Formula  Symmetry  System  Method  Remark  Result
Ga3Al2P4Sb  No. 44  -  SCAN  doubtful  reciprocal of the direction-averaged inverse hole effective mass 0.320 m_0
Rb2SnH5F  No. 107  -  DFT (r2SCAN)  -  reciprocal of the direction-averaged inverse hole effective mass 1.106 m_0; G_VRH 7.41 GPa; E_Hill 19.22 GPa; elastic stiffness c11 28.11 GPa; elastic stiffness c12 10.82 GPa
Sn2H2Cl4  No. 14  -  rVV10  -  reciprocal of the direction-averaged inverse hole effective mass 1.809 m_0
LaYAl2O6  No. 44  under 6 GPa pressure  LAK  doubtful  reciprocal of the direction-averaged inverse hole effective mass 1.667 m_0
MgSn2Se3  No. 12  ordered, space group C2/m  vdW-DF-cx  doubtful  reciprocal of the direction-averaged inverse hole effective mass 0.236 m_0
Rb2MgCdF6  No. 225  -  WC  doubtful  reciprocal of the direction-averaged inverse hole effective mass 2.631 m_0
Cd3Zn2STe4  No. 8  under 2 GPa pressure  GLLB-SC  -  reciprocal of the direction-averaged inverse hole effective mass 0.239 m_0
ZnGaF5  No. 71  uniaxial ε_[100] = +3%, ε⊥ = 0  PBEsol+D3(BJ)  -  reciprocal of the direction-averaged inverse hole effective mass 3.140 m_0